Simulation summary

Mg₄Co₂Rh₅As₃P₃ (P4/mmm, tetragonal) was studied in DFT (r2SCAN), where its compression modulus equals 146 GPa.
Within DFT (r2SCAN), Pt₆Cu₂Be (P3̄1m, trigonal) is found to have a G-modulus of 74 GPa and a modulus of elasticity in tension of 200 GPa.
Within DFT (r2SCAN), Th₃Be₂GaSi₄ (P3̄m1, trigonal) is found to have a G-modulus of 58 GPa and a modulus of elasticity in tension of 147 GPa.
Within DFT (r2SCAN), pyrochlore Pt₂In₂O₇ is found to have a compression modulus of 222 GPa.